Calculated properties

r²SCAN predicts that GeSb4As3 (R3m) has a formation energy of 0.04 eV per atom.